First-principles data

Formula	Space group	System	Functional	Remark	Spin polarisation near the Fermi level [%]	Largest spin moment on one atom [μB]
RhAg3	P-6m2	on the lattice of Ru3Rh	DFT-PBE	doubtful	-24.68	0.258